Q: What does PET-OMat-S (machine-learned potential) give for a Br-for-S substitution (next to 4 Mg) in Cd3Mg3S2Se4 in P3m1 (site fraction 1/8)?
A: The substitutional energy is 0.6 eV.

Task: estimate the vdW-DF result for a Sn-for-Sb substitution (site 4 of 4) in AlGa5As2Sb4 in Pmm2 (site fraction 1/8) (remark: doubtful: it includes the strain energy of another functional's geometry).
Answer: substitutional energy 0.8 eV

Q: What does GAM give for an Al-for-Ge substitution (next to 3 Ge and 1 Sn) in Sn5Ge3Si4 in P3m1 (site fraction 1/9) (remark: doubtful)?
A: The substitutional energy is 1.4 eV.

Task: estimate the HSE06+D3(BJ) result for a Ta-for-Hf substitution (site 1 of 3) in VHf3S8 in P2/m (site fraction 1/6).
Answer: substitutional energy 2.1 eV

Q: What does SevenNet-l3i5 (machine-learned potential) give for S substituting for O in La5Sn3O in Fmmm (1 in 4)?
A: The substitutional energy is 2.9 eV.

Task: estimate the HSE06 result for a Ti-for-Ir substitution in Cu3Au-type Ir3Nb (site fraction 1/24) (remark: doubtful: it includes the strain energy of another functional's geometry).
Answer: substitutional energy 0.4 eV

Task: estimate the SevenNet-l3i5 (machine-learned potential) result for a Hg-for-Al substitution in Al2RhZr6 in P-62m (site fraction 1/6).
Answer: substitutional energy 0.3 eV

Task: estimate the BEEF-vdW result for a Ni-for-In substitution in InTi3S6 in R-3 (site fraction 1/4) (remark: doubtful: it includes the strain energy of another functional's geometry).
Answer: substitutional energy 1.9 eV

Q: What does r2SCAN+D3(BJ)-ATM+SOC give for a Hf-for-Zr substitution in Rh2ZrSc in Fm-3m (site fraction 1/8)?
A: The substitutional energy is -0.2 eV.

Q: What does PET-OMAD-S (machine-learned potential) give for a Mg-for-Sb substitution (6-fold site) in Sb4Te3 in R-3m (site fraction 1/16)?
A: The substitutional energy is -1.4 eV.

Q: What does SG4 give for a W-for-Ti substitution in MAX-phase GaTi2N (site fraction 1/16) (remark: doubtful: it includes the strain energy of another functional's geometry)?
A: The substitutional energy is 2.2 eV.

Q: What does BEEF-vdW give for V substituting for Pt in L12 Fe3Pt in Pm-3m (1 in 8) (remark: doubtful)?
A: The substitutional energy is 0.6 eV.

Q: What does AM05 give for a Si-for-Ga substitution in AlGa2Ni3 in P-3m1 (site fraction 1/12) (remark: doubtful: it includes the strain energy of another functional's geometry)?
A: The substitutional energy is -0.4 eV.

Q: What does r2SCAN give for a C-for-N substitution in IrSrBN in P4/nmm (site fraction 1/8)?
A: The substitutional energy is 3.6 eV.

Q: What does HSE06 give for a Fe-for-Co substitution (site 1 of 3) in Co7B3 in P63mc (site fraction 1/28) (remark: doubtful: the cells may be in different spin or electronic states, so their differences needn't come from the stated change)?
A: The substitutional energy is 0.2 eV.

Task: estimate the r2SCAN result for an Ag-for-Rh substitution in ZnCoRh2Sc4 in R-3m (site fraction 1/8).
Answer: substitutional energy 1.6 eV

Q: What does PBEsol give for a N-for-Se substitution in famatinite-type Cu3AsSe4 (site fraction 1/16)?
A: The substitutional energy is 1.6 eV.

Q: What does HSE06 give for a Zr-for-Nb substitution (site 3 of 5) in Nb2AsP in C2 (site fraction 1/16) (remark: doubtful: it includes the strain energy of another functional's geometry)?
A: The substitutional energy is -0.3 eV.

Task: estimate the PET-MAD-S 1.6 (machine-learned potential) result for a Sb-for-S substitution (site 2 of 3) in MoTa3S6Se2 in Imm2 (site fraction 1/12) (remark: doubtful: it includes the strain energy of another functional's geometry).
Answer: substitutional energy 2.6 eV

Task: estimate the r2SCAN+SOC result for a Te-for-Se substitution (4-fold site) in BiCuSe2 in Pnma (site fraction 1/16) (remark: doubtful: it includes the strain energy of another functional's geometry).
Answer: substitutional energy 0.4 eV

Task: estimate the PBEsol result for Co substituting for Fe in FeAlGe in P42/mmc (1 in 8).
Answer: substitutional energy -0.2 eV

Task: estimate the MACE-MPA-0 (machine-learned potential) result for a Pd-for-Ru substitution (next to 8 Al, 2 Co, 1 Ni and 3 Ru) in Al6Ni2CoRu3 in Amm2 (site fraction 1/6).
Answer: substitutional energy -0.4 eV

Task: estimate the PBEsol result for a Nb-for-Si substitution (site 2 of 4) in SiO2 in P1 (site fraction 1/16).
Answer: substitutional energy 2.8 eV

Q: What does r2SCAN give for a Bi-for-Te substitution (4-fold site) in Sc2Te3 in P-1 (site fraction 1/18)?
A: The substitutional energy is 2.2 eV.

Q: What does rMS-RPBEl give for an In-for-Au substitution in Sn4Ag3AuBa2 in P-4m2 (site fraction 1/4) (remark: doubtful: it includes the strain energy of another functional's geometry)?
A: The substitutional energy is 0.3 eV.

Q: What does PBEsol give for a Br-for-S substitution (next to 2 Cr and 1 Sb) in CrSbS3 in Pnma (site fraction 1/24)?
A: The substitutional energy is 0.3 eV.

Q: What does GAM give for Ga substituting for Ge (9-fold site) in Zr5Ge3 in Fmmm (1 in 12) (remark: doubtful: it includes the strain energy of another functional's geometry)?
A: The substitutional energy is 0.5 eV.

Task: estimate the r2SCAN result for a K-for-Mo substitution in MoP in P3m1 (site fraction 1/18).
Answer: substitutional energy 5.3 eV

Task: estimate the LDA result for Sn substituting for Al in Nb5Al in C2/m (1 in 4) (remark: doubtful: it includes the strain energy of another functional's geometry).
Answer: substitutional energy 0.0 eV

Q: What does r2SCAN+SOC give for Na substituting for Al in purple plague (AuAl2) in Fm-3m (1 in 32) (remark: doubtful)?
A: The substitutional energy is 1.4 eV.

Q: What does r2SCAN+rVV10 give for a Cd-for-Ag substitution in B11 AgTi in P4/nmm (site fraction 1/16)?
A: The substitutional energy is -0.1 eV.

Task: estimate the r2SCAN+SOC result for a Ge-for-Al substitution (next to 6 Al, 2 Nb, 2 Ti and 2 W) in Al5WNbTi in P4/mmm (site fraction 1/20).
Answer: substitutional energy 0.7 eV